Computed values

We ran r2SCAN on CuNb₂Rh [P4/mmm] and found that its main component V_zz of the EFG tensor at Cu is -0.90 ×10²¹ V/m², its EFG asymmetry parameter η at the Cu site is 0.00, its unsigned quadrupole coupling constant (QCC) of Cu is 4.79 MHz and its highest nuclear quadrupole resonance frequency of copper is 2.39 MHz. We ran r²SCAN+rVV10 on Br₂CsRe₃S₄ [P2₁/c] and found that its m*_DOS (electrons) is 3.1 m0, its conduction-band effective DOS at 300 K is 1.4e+20 cm^-3, its gap to the next-higher conduction band is 0.00 eV, its m_h* is 5.7 m0, its hole DOS mass m_dh is 12 m0 and its effective density of states in the valence band at 300 K is 1.1e+21 cm^-3. We ran r2SCAN on La₃Pd₄Zn₄ [Immm] and found that its ρλ along the worst axis is 26.2 ×10⁻¹⁶ Ω m². We ran r2SCAN on BiPPt₄ [C2/m] and found that its plasma frequency is 3.11 eV, its r.m.s. Fermi speed is 4.27 ×10⁵ m/s, its product of resistivity and mean free path is 24.0 ×10⁻¹⁶ Ω m², its lowest free-carrier plasma energy is 2.70 eV, its largest principal plasma frequency is 3.39 eV and its ρλ along the most favorable axis is 21.4 ×10⁻¹⁶ Ω m². We ran r²SCAN+rVV10 on NdPmSe₄Tl₂ [P2/m] and found that its volume is 30.2 Å³ per atom. We ran r2SCAN on Cu₂Ga₂IrNiTi₂ [P4̄m2] and found that its partial DOS of Ti 3d states at E_F per eV and Ti atom is 1.23, its partial DOS of Ni 3d states at E_F per eV and Ni atom is 0.35, its partial DOS of Ir 5d states at E_F per eV and Ir atom is 0.51, its partial DOS of Cu 3d states at E_F per eV and Cu atom is 0.27, its partial DOS of Ga 4s states at E_F per eV and Ga atom is 0.022 and its partial DOS of Ga 4p states at E_F per eV and Ga atom is 0.35. When TiSn2 [Fddd] is calculated with r2SCAN, the DOS(E_F) (with SOC) is 0.67 per eV per atom. We ran r²SCAN+rVV10 on Br₇PaTl₃ [Cm] and found that its electron effective mass at 13° from the normal to the bc plane is 23 m0, its electron effective mass at 13° from the c axis is 33 m0 and its electron effective mass along the b axis is 46 m0. When As₃CaGeRh₆ [P6̄m2] is calculated with r2SCAN, the unsigned quadrupole coupling constant (QCC) of Ge is 5.81 MHz, the highest nuclear quadrupole resonance frequency of germanium is 0.968 MHz, the main component V_zz of the EFG tensor at As is -5.50 ×10²¹ V/m², the EFG asymmetry parameter η at the As site is 0.84, the unsigned quadrupole coupling constant (QCC) of As is 41.4 MHz and the highest nuclear quadrupole resonance frequency of arsenic is 23.0 MHz. We ran r2SCAN on BaRh4B [P6/mmm] and found that its d(log moment)/d(log volume) is 8.12 and its bulk modulus of elasticity is 152 GPa. We ran r2SCAN on Mg2(BO3)F [Pnma] and found that its B–O nearest-neighbor distance is 1.35 Å, its Mg–O nearest-neighbor distance is 2.00 Å and its Mg–F nearest-neighbor distance is 2.06 Å. When Fe₂NbRu [F4̄3m] is calculated with r2SCAN, the CIE 1976 lightness is 80, the CIELAB a* is -1, the color parameter b* is -1 and the C*_ab is 2. When Br₆Li₂Mo [R3̄] is calculated with r²SCAN+U+rVV10, the conduction-band effective mass is 1.20 m0. We ran r2SCAN on InIr₂NiZn₂Zr₃ [Amm2] and found that its number of electrons in occupied 3d states per Zn atom is 9.9, its Zn 3d-band center vs. E_F (occupied states) is -7.12 eV, its number of electrons in occupied 5s states per In atom is 1.2, its In 5s-band center vs. E_F (occupied states) is -6.28 eV, its number of electrons in occupied 5p states per In atom is 2.5 and its In 5p-band center vs. E_F (occupied states) is -3.16 eV. When Ac₂CeO₆Rb₂ [C2/m] is calculated with r2SCAN, the hole band mass in a direction inclined at 17° to [100] is 1.1 m0, the m_h* (∥ b) is 4.9 m0 and the effective mass of holes at 17° to the ab-plane normal is 8.3 m0. When Cl₃FrGe [R3m] is calculated with HSE06, the calculated minimum direct band gap is 2.62 eV, the calculated band gap including spin-orbit coupling is 2.54 eV and the calculated lowest direct energy gap with spin–orbit effects is 2.54 eV.